DFT results

| crystal | space group | theory | optical anisotropy Δn | real part of the refractive index |
|---|---|---|---|---|
| Na2Sb4O11 | R-3c | HSE06, of the electrons alone, at long wavelengths | 0.034 | 1.922 |
| K2CuTaSe4 | Fddd | r2SCAN, of the electrons alone, at long wavelengths | 0.346 | 2.174 |
| RbNb3O6(TeO3)2 | Pbcm | r2SCANh, of the electrons alone, at long wavelengths | 0.112 | 2.068 |
| BaAlSi5O2N7 | P1 | HSE06, of the electrons alone, at long wavelengths | 0.040 | 1.913 |
| Na2Ga2GeS6 | Fdd2 | r2SCAN, of the electrons alone, at long wavelengths | 0.122 | 2.069 |
| GaAl3O6 | P-1 | HSE06, of the electrons alone, at long wavelengths | 0.018 | 1.757 |
| LiNbO3-type FeScO3 | - | HSE06, on the structure from r2SCAN+U, of the electrons alone, at long wavelengths | 0.066 | 2.221 |
| BaZnO2 | P3121 | B3LYP, of the electrons alone, at long wavelengths | 0.005 | 1.894 |